Computed values

## NiCuAl (Imma)
r²SCAN results
N(E) within ~0.2 eV of E_F: 0.476 states/eV per atom

## MgBi2Te4 (R-3m)
r²SCAN+D3(BJ) results
remark: doubtful
effective mass of electrons: 0.16 m_e

## gupeiite (triiron silicide), +2.4% uniaxial strain along [001]
PET-OMat-S (machine-learned potential) results
ΔE vs. the undeformed cell: 2.501 meV per atom
tension-positive uniaxial stress: 3.044 GPa

## Mo3PtNi2 (Cmmm)
PBEsol results
enthalpy of formation: -0.11 eV atom⁻¹

## Mo2Cr3C2 (C2/m), -1.2% uniaxial strain along [100]
HSE06 results
ΔE vs. the undeformed cell: 1.440 meV per atom
tension-positive uniaxial stress: -3.054 GPa

## Zr4TiTaN6 (Amm2)
r²SCAN results
a-axis lattice constant: 5.444 Å
b-axis lattice constant: 3.110 Å
c-axis length: 16.16 Å
density ρ: 8.227 g/cm3
mean distance to the closest neighbouring atom: 2.222 Å
shortest Ti nearest-neighbour distance: 2.205 Å

## Ca2PH (P4/nmm)
PBEsol results
enthalpy of formation: -0.95 eV atom⁻¹

## KBa2O6I (R-3), +1.6% uniaxial strain along [11-20], other dimensions held
HSE06 results
calculated E_g^dir: 5.084 eV
ΔE vs. the undeformed cell: 1.039 meV per atom
tension-positive uniaxial stress: 1.613 GPa

## Pb5Si4C3 (Pm), at 1 GPa
PBEsol results
N(E) within ~0.4 eV of E_F: 0.272 states/eV per atom

## Cd8SeTe7 (Pmm2)
SCAN+rVV10 results
m_h* (harmonic average over directions): 0.177 m_e

## Mg4La2PtAg (Amm2)
r²SCAN results
N(E) within ~0.2 eV of E_F: 0.517 states/eV per atom
modulus of rigidity (Hill average): 26.23 GPa
VRH-averaged elastic modulus E: 67.92 GPa
ν (Hill average): 0.294
longitudinal wave velocity of the polycrystalline aggregate: 3.948 km/s
transverse acoustic velocity v_T in polycrystalline form: 2.131 km/s

## Fe4TiSi3 (P4/mmm), +2% biaxial strain in the (001) plane
r²SCAN results
strain perpendicular to the (001) plane: -1.040 %